With DFT-LDA, we obtain for Ba₂OsAlO₆ (space group Fm-3m, no. 225) (remark: not the ground state) a density of states within about 0.2 eV of the Fermi energy of 0.633 states/eV per atom, a degree of spin polarisation around EF of 1.19 % and a maximum site-projected spin moment of 0.629 Bohr magnetons.
Calculations on GeTiCSn (space group R3m) with optB86b-vdW yield a density of states within about 0.2 eV of the Fermi energy of 0.649 states/eV per atom and a mean Fermi speed of 4.428 10⁵ m/s.
Calculations on Ta2CrCN2 (space group P-6m2) (on the lattice of Ta2WCN2) with DFT (PBE) (remark: doubtful) yield a density of states within about 0.2 eV of the Fermi energy of 0.488 states/eV per atom.
With DFT (PBEsol), we obtain for Li₃Cd (space group Fm-3m, no. 225) a density of states within about 0.2 eV of the Fermi energy of 0.450 states/eV per atom and a mean Fermi speed of 7.806 10⁵ m/s.
With RPBE, we obtain for fluorite-type CoSi2 (space group Fm-3m) (-1% biaxial strain in the (001) plane) a density of states within about 0.2 eV of the Fermi energy of 0.362 states/eV per atom, a mean Fermi speed of 7.152 10⁵ m/s, a strain energy of 1.478 meV/atom and an average in-plane stress (tensile positive) of -1.845 GPa.
Calculations on SrFePt (space group Imma, no. 74) with DFT (PBEsol) yield a density of states within about 0.2 eV of the Fermi energy of 0.784 states/eV per atom, a degree of spin polarisation around EF of -50.99 % and a maximum site-projected spin moment of 2.627 Bohr magnetons.
With DFT (PBE), we obtain for a two-dimensional (2D) nanosheet of NbS₂ (ΔL/L0 = +3% along the in-plane direction orthogonal to a shortest lattice vector, other dimensions clamped) a density of states within about 0.2 eV of the Fermi energy of 0.924 states/eV per atom, a strain energy of 8.292 meV/atom and a 2D uniaxial stress σ (positive in tension) of 2.896 N/m.
With DFT (PBEsol), we obtain for Pb₂TiAsO₆ (space group Fm-3m, no. 225) (under 4 GPa pressure) a density of states within about 0.2 eV of the Fermi energy of 0.166 states/eV per atom.